First-principles data

CHCOH/Rh(211) / r²SCAN+rVV10//rev-vdW-DF2 (remark: the same calculation in rev-vdW-DF2 missed its lab check on binding energies; the slab's lower magnetic state isn't used) / harmonic free energy of adsorption at 10 Pa and 200 °C -2.82 eV / harmonic free energy of adsorption at 10 Pa and 300 °C -2.54 eV / harmonic free energy of adsorption at 10 Pa and 400 °C -2.25 eV
pristine W(110), HfCl4 adsorbed on a full inhibitor layer of 1-hexyne (bound by BuCCH → C6H9* + ½ H2; 5.4 per nm²), 1.48 nm² supercell, gas pressure 10 Pa / transition-state theory on rev-vdW-DF2//r²SCAN+rVV10 (remark: not checked against measurements; with estimated vibrations) / base-10 logarithm of the equilibrium fractional coverage of the intact adsorbate at 250 °C, without reactions -9.9
surface reaction RuH₂(PF₃)₄_ads + H_ads → RuH(PF₃)₄_ads + H₂_ads on Al-terminated RuAl(100) / RPBE//rev-vdW-DF2 / activation energy relative to the separately adsorbed reactants 0.24 eV
SiCl2 adsorbed on bare C54-TiSi2(001), coverage 0.64 per nm², intact / r²SCAN+rVV10 (remark: not checked against measurements; the thin slab distorts; the surface is metastable, as it has a lower form; at best metastable, as a reacted form is lower in r2SCAN+rVV10) / adsorption energy, negative when adsorption is favourable -3.15 eV
[GeF₄-F]⁻ + OH⁻ reaction (Ge–F bond cleavage, aqueous), 3 extra explicit H2O, [etchant] = 1 M, associative pathway / ωB97M-V/C-PCM//B3LYP-D4 (remark: this method missed its lab check; continuum solvation is poor at so high a charge) / free energy of activation ΔG_act (25 °C, max. rise from reactants or any prior minimum) 65.4 kJ/mol / log10(k_Eyring/s⁻¹) per bond at 25 °C with 1 mol/L etchant 1.3
free-standing GeO₂ in the rutile structure (P42/mnm, (110) slab, thickness = 4 cation layers), ε∥ = +2% (biaxial), no surface passivation / r²SCAN+rVV10 (remark: not checked against measurements) / mean bond length of surface oxygen with 2 cation neighbours 1.81 Å / mean net Bader charge of surface O coordinated to 2 metal atoms -1.20 e / mean bond length of surface oxygen with 3 cation neighbours 1.94 Å / mean net Bader charge of surface O coordinated to 3 metal atoms -1.25 e
electron-induced breakup of a free Mo(PH₃) molecule into atomic molybdenum, the PH₃⁺ cation and 2 outgoing electrons / B2GP-PLYP-D3(BJ)//ωB97X-D3(BJ) (remark: not checked against measurements; a species has a lower, rearranged form) / 0 K thermochemical threshold energy 9.93 eV
InAs (F-43m) with Si on 6.25% of the As sites (1.1×10²¹ cm⁻³), periodic array of neutral dopants, at the undoped r2SCAN+rVV10 lattice, no spin-orbit coupling / LAK on r²SCAN geometries (remark: not checked against measurements) / penetration of the Fermi level into the valence band of the impurity-free host with as many holes in a uniform negative background 0.271 eV
Al-terminated θ-CuAl2(001) with a flat, clean surface, 144 Å² surface cell / PBEsol + Boltzmann transport (remark: the same calculation in r2SCAN missed its lab check on pure metals) / fraction of drift momentum lost in surface scattering, 1 - p (0 if specular) 0.172 / dρ/d(1/t) per surface in the thick-film limit 3.27 μΩ cm nm / diffuse scattering fraction 1 - p before relaxation (0 for specular scattering) 0.174 / surface-scattering contribution to the resistivity–thickness product per surface, thick-film limit, for fully diffuse scattering (p = 0) 18.98 μΩ cm nm
the gas-phase dissociative ionization e⁻ + InCl3(AsH3) → InCl2(AsH3) + Cl⁺ + 2 e⁻ / PBE0-D3(BJ)//ωB97X-D3(BJ) (remark: not checked against measurements) / 0 K thermochemical threshold energy 16.80 eV
a-HfO₂ with an OH site density of 6.7 sites/nm², bis(ethylcyclopentadienyl)ruthenium adsorbed on a full inhibitor layer of aniline (bound by aniline + OH* → C6H6N* + H2O; 4.2 per nm²), 1.19 nm² supercell, gas pressure 10 Pa / transition-state theory on r²SCAN+rVV10 (remark: not checked against measurements; one patch of a glass that a learned potential made; with estimated vibrations) / base-10 logarithm of the equilibrium fractional coverage of the intact adsorbate at 250 °C, without reactions -7.7
hydroxylated α-Al2O3(0001), with 15.3 bridging OH per nm², reaction O-H* + SiH4 → O-SiH3* + H2 (first ligand exchange), 1.37 nm² cell / r²SCAN+rVV10 / R(H-H) in the transition-state geometry, new bond 0.90 Å / transition-state interatomic distance of the Si–O bond made in the reaction 1.73 Å / TS bond length of the O–H bond that is cleaved 1.37 Å / TS bond length of the Si–H bond that is cleaved 1.97 Å / lower bound on the TS imaginary frequency 645 cm^-1
a-SiO₂ with an OH site density of 4.1 sites/nm², reaction OH* + APTES → C9H22NO3Si* + H2O (APTES = (3-aminopropyl)triethoxysilane), surface cell area 1.45 nm² / r²SCAN+rVV10 (remark: this method missed its lab check on barriers; a lower path may exist; one patch of a glass that a learned potential made; the slab has a lower form) / activation barrier from the adsorbed state 1.66 eV / ΔETS (vs. separated reactants) -0.10 eV
the gas-phase dissociative ionization e⁻ + ZrCl(OEt) → Zr(OEt)⁺ + Cl + 2 e⁻ / r²SCAN-D4//ωB97X-D3(BJ) (remark: not checked against measurements; a ground state's spin is unsure) / 0 K thermochemical threshold energy 11.06 eV
gas-phase reaction TiH(OiPr)3 → Ti(OiPr)2 + iPrOH / ωB97M(2)//PBE0-D3(BJ) (remark: not checked against measurements) / heat of reaction at 298 K (ΔH, negative if exothermic) 279.0 kJ/mol
silicon, substitutional W atom, charge q = 0, 2S = 2, n_def = 1×10²⁰ cm⁻³ / HSE06 (partly with r²SCAN force constants) + T-matrix and Boltzmann transport (remark: the same calculation in r2SCAN missed its lab check; leaves out scattering by the defect's spin or reorientation; from a small supercell, whose images affect the defect strongly) / lattice thermal conductivity κL at 300 K in the mass-only approximation for defect scattering 63.3 W/mK / κ_lat at 300 K with the defect modeled as a pure force-constant perturbation 109 W/mK